Calculated properties

Calculations on a (10-10)-oriented surface of Ti6ZnAs2 in P-62m (5.9 Å film) with SCAN+rVV10 yield a calculated band gap of 0.00 eV.
Calculations on ZrNbSe3Te in Pm with r2SCAN+rVV10 yield a mean distance from Zr to its 6 nearest neighbours of 2.727 Å.
With HSE06, we obtain for BaPtSnGe2 in I4mm a density of states within about 0.4 eV of the Fermi level of 0.306 states/eV per atom.
With BEEF-vdW, we obtain for TaMnRh6 in P4/mmm a net moment of 0.42 μB/atom.
Calculations on a Zn_Mg center in Mg2Rh5B2Ge in P4/mbm (25% Zn) with mBEEF yield a density of states within about 0.4 eV of the Fermi level of 0.199 states/eV per atom.
Calculations on the (001) surface of Hf4TaN4 in I4/m (4.5 Å film) with HSE06 yield a work function of 2.84 eV.
Calculations on a Te_Se center (site 1 of 3) in Nb2W2S5Se3 in Pm (1 in 6) with r2SCAN+D3(BJ) yield a density of states within about 0.4 eV of the Fermi level of 0.486 states/eV per atom.
With HSEsol, we obtain for Au3Zn13 in Amm2 (remark: doubtful) a density of states within about 0.4 eV of the Fermi level of 0.241 states/eV per atom.
With PBEsol, we obtain for a S_F center (site 4 of 4) in Sr4Zn3F14 in P-62m (1 in 28) a net spin moment of the cell of 1 μB and a largest spin moment on one atom of 0.545 μB.
With HSE06, we obtain for a (11-20)-oriented surface of BaPd2Ga in R-3m (4.4 Å film) a work function of 3.55 eV.
Calculations on a (110)-oriented surface of L21 ZrCo2Al (10.6 Å film) with SevenNet-l3i5 (machine-learned potential) yield a surface energy of 1.70 J/m2.
Calculations on an Yb_Eu center in EuMg2Sb2 in P-3m1 (1 in 6) with PBEsol yield a density of states within about 0.4 eV of the Fermi level of 1.692 states/eV per atom, a spin polarisation near the Fermi level of 70.01 %, a net spin moment of the cell of 34.99 μB and a largest spin moment on one atom of 6.836 μB.
With rVV10, we obtain for a 2D sheet of Sr2SeBr2 in R-3m (3 layers) an electron affinity of 3.45 eV.
With PBEsol, we obtain for Ba2IrO3 in Immm a density of states within about 0.2 eV of the Fermi level of 0.256 states/eV per atom, a shear modulus (Hill average) of 52.71 GPa, a Young's modulus (Hill average) of 136.7 GPa, a Poisson's ratio (Hill average) of 0.297, a longitudinal speed of sound in a polycrystal of 4.656 km/s and a transverse speed of sound in a polycrystal of 2.503 km/s.
With HSE06, we obtain for a (001)-oriented surface of ScAu2Si in Cmcm (3.5 Å film) a work function of 4.46 eV.
With PBEsol, we obtain for a Mn_Ni center in PtNi3 in P63/mmc (1 in 18) a density of states within about 0.4 eV of the Fermi level of 1.547 states/eV per atom, a spin polarisation near the Fermi level of -47.80 %, a net spin moment of the cell of 16.96 μB and a largest spin moment on one atom of 3.166 μB.